CuGaAlO4 (space group P4_122) by r²SCAN+U => largest site-resolved magnetic moment 0.72 μ_B, μ0M 0.00 T, energy change from FM to the most stable non-FM ordering -13.9 meV per magnetic atom